We ran DFT (PBEsol) on the band of the antisymmetric C-H stretch of CH3 bonded to N (the higher in wavenumber of 2 such; one mode per cell) at the reacting site after the step O-Hf(C5H5)(NMe2)2* → O-HfH(C5H5)(NMe2)* + MeN=CH2 (earlier: HfCp(NMe2)3 binds at O-H and loses NMe2 as HNMe2) on (101)-oriented alpha-cristobalite SiO2 with 4.9 Q3 Si-OH surface sites per nm² (computational cell 1.6 nm² in area) (remark: such values missed their lab check in r2SCAN+rVV10; the product may have lower forms) and found that its harmonic vibrational frequency is 3036 1/cm.

We ran r²SCAN+rVV10 on the band of the antisymmetric deformation of GeH3 bonded to Si (2 modes per cell) at the reacting site after the step GeH4(g) → GeH3* + H* (at an adatom and the nearest rest atom (bare Si and bare Si)) on clean Si(111)-2×2 with adatoms (computational cell 1.5 nm² in area) (remark: the product may have lower forms) and found that its intensity-weighted band center in the harmonic approximation is 876 1/cm and its harmonic wavenumber with deuterium substituted for hydrogen is 623 1/cm.